First-principles data

| Crystal | System | Theory | Remark | Result |
|---|---|---|---|---|
| complex formation step C3H4N2 + [Co(H2O)6]³⁺ ⇌ [Co(C3H4N2)(H2O)5]³⁺ + H2O in aqueous medium | ligand, in any protonation state: imidazole | ωB97M-V/SMD//B3LYP-D4 with no outer waters | this method missed its lab check; the method's mean absolute error on like measurements is 9.3 log units; a species may have a lower form | log10 of the association constant at 25 °C 10.6; standard Gibbs free energy of reaction at 25 °C -60.2 kJ mol⁻¹ |
| reaction of [Bi(C2H5NO2)(OH)(H2O)3]²⁺ with C2H4NO2⁻ in water to give [Bi(C2H4NO2)2(H2O)3]⁺ and H2O | ligand, in any protonation state: glycinate | LC-ωPBE-D3(BJ)/SMD//B3LYP-D4 with no outer waters | the same calculation in ωB97M-V/SMD missed its lab check; the method's mean absolute error on like measurements is 10.4 log units | log10 of the association constant at 25 °C 14.6 |
| the aqueous equilibrium [Zn(H2O)6]²⁺ + C5H10NO2S⁻ ⇌ [Zn(C5H10NO2S)(H2O)3]⁺ + 3 H2O | ligand, in any protonation state: L-methioninate | ωB97M-V/C-PCM//B3LYP-D4 with no outer waters | the same calculation in ωB97M-V/SMD missed its lab check | log10 of the association constant at 25 °C 17.3 |
| formation of [Fe(C5H11NO2S)(OH)(H2O)4]²⁺ from [Fe(H2O)6]³⁺ and C5H10NO2S⁻ in aqueous solution with release of H2O | ligand, in any protonation state: L-methioninate | r2SCAN-D4/SMD//B3LYP-D4 with no outer waters | the same calculation in ωB97M-V/SMD missed its lab check; the method's mean absolute error on like measurements is 10.1 log units | log10 of the association constant at 25 °C 26.0 |
| formation of [V(NO3)(H2O)5]²⁺ from [V(H2O)6]³⁺ and NO3⁻ in aqueous solution with release of H2O | ligand, in any protonation state: nitrate | PBE0-D3(BJ)/SMD//B3LYP-D4 with no outer waters | the same calculation in ωB97M-V/SMD missed its lab check; the method's mean absolute error on like measurements is 10.0 log units | log10 of the association constant at 25 °C 4.2 |
| F⁻ coordination to aqueous [GeF2(H2O)] forming [GeF3]⁻ with loss of H2O | - | DLPNO-CCSD(T)/CBS//B3LYP-D4 plus ωB97M-V/SMD solvation with no outer waters | the same calculation in ωB97M-V/SMD missed its lab check; the method's mean absolute error on like measurements is 9.5 log units | log10 of the association constant at 25 °C 20.0 |
| the aqueous equilibrium [Rh(H2O)6]³⁺ + C5H7O2⁻ ⇌ [Rh(C5H7O2)(H2O)4]²⁺ + 2 H2O | ligand, in any protonation state: acetylacetonate | LC-ωPBE-D3(BJ)/SMD//B3LYP-D4 with no outer waters | the same calculation in ωB97M-V/SMD missed its lab check; the method's mean absolute error on like measurements is 10.4 log units | log10 of the association constant at 25 °C 30.2 |
| ligand exchange [Ge(H2O)4]²⁺ + HPO4²⁻ ⇄ [Ge(H2PO4)(OH)(H2O)]⁰ + 2 H2O in aqueous medium | ligand, in any protonation state: phosphate | PBE0-D3(BJ)/SMD//B3LYP-D4 with no outer waters | the same calculation in ωB97M-V/SMD missed its lab check; the method's mean absolute error on like measurements is 10.0 log units | log10 of the association constant at 25 °C 31.9 |
| formation of [Ir(C3H4N2)(OH)(H2O)4]²⁺ from [Ir(H2O)6]³⁺ and C3H3N2⁻ in aqueous solution with release of H2O | ligand, in any protonation state: pyrazole | DLPNO-CCSD(T)/CBS//B3LYP-D4 plus ωB97M-V/SMD solvation with no outer waters | the same calculation in ωB97M-V/SMD missed its lab check; the method's mean absolute error on like measurements is 9.5 log units | log10 of the association constant at 25 °C 35.3 |
| aqueous equilibrium [Al(C6H4O2)2(H2O)2]⁻ + C6H4O2²⁻ ⇌ [Al(C6H4O2)3]³⁻ + 2 H2O | ligand, in any protonation state: catecholate | ωB97M-V/SMD//B3LYP-D4 with no outer waters | this method missed its lab check; the method's mean absolute error on like measurements is 9.3 log units | log10 of the association constant at 25 °C 21.3; standard Gibbs free energy of reaction at 25 °C -121.4 kJ mol⁻¹ |
| formation of [Ir(C2H3O2)(H2O)5]²⁺ from [Ir(H2O)6]³⁺ and C2H3O2⁻ in aqueous solution with release of H2O | ligand, in any protonation state: acetate | ωB97M-V/SMD//B3LYP-D4 with no outer waters | this method missed its lab check; the method's mean absolute error on like measurements is 9.3 log units | log10 of the association constant at 25 °C 16.8; standard Gibbs free energy of reaction at 25 °C -95.7 kJ mol⁻¹ |
| [CuBr(H2O)4]⁺(aq) + Br⁻(aq) ⇌ [CuBr2(H2O)3](aq) + H2O | - | LC-ωPBE-D3(BJ)/SMD//B3LYP-D4 with no outer waters | the same calculation in ωB97M-V/SMD missed its lab check; the method's mean absolute error on like measurements is 10.4 log units | log10 of the association constant at 25 °C 7.2 |
| the aqueous equilibrium [Ru(C2H7NO)(H2O)4]²⁺ + C2H7NO ⇌ [Ru(C2H7NO)2(H2O)2]²⁺ + 2 H2O | ligand, in any protonation state: ethanolamine | r2SCAN-D4/SMD//B3LYP-D4 with 12 explicit outer waters | the same calculation in ωB97M-V/SMD missed its lab check; the method's mean absolute error on like measurements is 2.9 log units | log10 of the association constant at 25 °C 10.5 |
| the aqueous equilibrium [Au(C2H3N3)(H2O)]⁺ + C2H3N3 ⇌ [Au(C2H3N3)2]⁺ + H2O | ligand, in any protonation state: 1,2,4-triazole | ωB97M-V/SMD//B3LYP-D4 with no outer waters | this method missed its lab check; the method's mean absolute error on like measurements is 9.3 log units | log10 of the association constant at 25 °C 8.0; standard Gibbs free energy of reaction at 25 °C -45.6 kJ mol⁻¹ |
| aqueous equilibrium [Au(H2O)2]⁺ + C10H12N2O8⁴⁻ ⇌ [Au(C10H13N2O8)(OH)]³⁻ + H2O | ligand, in any protonation state: ethylenediaminetetraacetate | LC-ωPBE-D3(BJ)/SMD//B3LYP-D4 with no outer waters | the same calculation in ωB97M-V/SMD missed its lab check; the method's mean absolute error on like measurements is 10.4 log units | log10 of the association constant at 25 °C 21.2 |
| the aqueous equilibrium [Ru(C2H8N2)(H2O)4]²⁺ + C2H8N2 ⇌ [Ru(C2H8N2)2(H2O)2]²⁺ + 2 H2O | ligand, in any protonation state: ethylenediamine | ωB97M-V/SMD//B3LYP-D4 with no outer waters | this method missed its lab check; the method's mean absolute error on like measurements is 9.3 log units | log10 of the association constant at 25 °C 20.2; standard Gibbs free energy of reaction at 25 °C -115.6 kJ mol⁻¹ |
| ligand exchange [Zn(H2O)6]²⁺ + C7H4O3²⁻ ⇄ [Zn(C7H4O3)(H2O)4]⁰ + 2 H2O in aqueous medium | ligand, in any protonation state: salicylate | ωB97M-V/C-PCM//B3LYP-D4 with no outer waters | the same calculation in ωB97M-V/SMD missed its lab check | log10 of the association constant at 25 °C 24.9 |
| reaction of [Fe(CN)(H2O)5]²⁺ with CN⁻ in water to give [Fe(CN)2(H2O)4]⁺ and H2O | ligand, in any protonation state: cyanide | PBE0-D3(BJ)/SMD//B3LYP-D4 with 12 explicit outer waters | the same calculation in ωB97M-V/SMD missed its lab check; the method's mean absolute error on like measurements is 3.3 log units; a structure keeps a stray imaginary mode | log10 of the association constant at 25 °C 1.5 |
| equilibrium between [Mn(H2O)6]²⁺ + C10H12N2O8⁴⁻ and [Mn(C10H12N2O8)(H2O)]²⁻ + 5 H2O in water | ligand, in any protonation state: ethylenediaminetetraacetate | PBE0-D3(BJ)/SMD//B3LYP-D4 with 12 explicit outer waters | the same calculation in ωB97M-V/SMD missed its lab check; the method's mean absolute error on like measurements is 3.3 log units | log10 of the association constant at 25 °C 31.0 |
| the aqueous equilibrium [HfCl2(H2O)5]²⁺ + Cl⁻ ⇌ [HfCl3(H2O)4]⁺ + H2O | - | PBE0-D3(BJ)/SMD//B3LYP-D4 with 12 explicit outer waters | the same calculation in ωB97M-V/SMD missed its lab check; the method's mean absolute error on like measurements is 3.3 log units | log10 of the association constant at 25 °C -2.8 |
| reaction of [Bi(CH3N5)(OH)(H2O)4]²⁺ with CH2N5⁻ in water to give [Bi(CH3N5)2(OH)2(H2O)2]⁺ and H2O | ligand, in any protonation state: 5-aminotetrazolate | r2SCAN-D4/SMD//B3LYP-D4 with 12 explicit outer waters | the same calculation in ωB97M-V/SMD missed its lab check; the method's mean absolute error on like measurements is 2.9 log units | log10 of the association constant at 25 °C 2.7 |
| the aqueous equilibrium [Pb(H2O)6]²⁺ + Br⁻ ⇌ [PbBr(H2O)4]⁺ + 2 H2O | - | r2SCAN-D4/SMD//B3LYP-D4 with 12 explicit outer waters | the same calculation in ωB97M-V/SMD missed its lab check; the method's mean absolute error on like measurements is 2.9 log units | log10 of the association constant at 25 °C 0.0 |
| reaction [Ga(C2H3O2)2(H2O)4]⁺ + C2H3O2⁻ ⇌ [Ga(C2H3O2)3(H2O)3] + H2O in water | ligand, in any protonation state: acetate | ωB97M-V/SMD//B3LYP-D4 with no outer waters | this method missed its lab check; the method's mean absolute error on like measurements is 9.3 log units | log10 of the association constant at 25 °C 9.5; standard Gibbs free energy of reaction at 25 °C -54.0 kJ mol⁻¹ |
| Cl⁻ coordination to aqueous [SnCl2(H2O)] forming [SnCl3]⁻ with loss of H2O | - | PBE0-D3(BJ)/SMD//B3LYP-D4 with no outer waters | the same calculation in ωB97M-V/SMD missed its lab check; the method's mean absolute error on like measurements is 10.0 log units | log10 of the association constant at 25 °C 9.7 |